Crystal  Space group  System  Theory  Remark  Calculated band gap [eV]  lab value
Ba<sub>2</sub>SeTe  Pmmn, #59  (010) facet, thickness t = 10.2 Å  HSE06  -  2.45  -
BeCu2I4  I-42m  -  LDA  -  1.61  -
AlZnNi<sub>4</sub>  C2/m, #12  -  HSE06  -  0.00  -
Sr3Al2SnGe  Imm2  -  r²SCAN+D3(BJ)-ATM  -  0.00  -
NbTa<sub>4</sub>Ti<sub>2</sub>  P-1, #2  (010) facet, thickness t = 12.2 Å  HSE12s  -  0.00  -
Rh<sub>2</sub>MgSi  Fm-3m, #225  (110) facet, thickness t = 4.2 Å  HSE06  -  0.00  -
Mn2CoO6  P-31m  -  HSE03  doubtful  2.27  -
CV2  Pbcn  (110) surface, 7.1 Å film  HSEsol  -  0.00  bulk VC0.5 (alloy, orthorhombic, Pbcn): band gap 0 eV (a metal, no gap)